According to LDA, Cd4Se3Te (Cmmm) has a formation energy of -0.4 eV/atom. According to rVV10, CuC<sub>2</sub>NH<sub>2</sub>Br (P-1) ((010) biaxial strain, ε<sub>∥</sub> = +2.4%, ε<sub>⊥</sub> = 0) has a lowest optical phonon at the zone centre (negative if imaginary) of 22.32 cm⁻¹. At the PET-OMat-S (machine-learned potential) level, NbTiSi (Fmmm) shows a volume of 16 Å³/atom. At the r²SCAN level, SrNiAuCd (R3m) (remark: without LO-TO splitting) shows a highest zone-center phonon of 191 cm-1.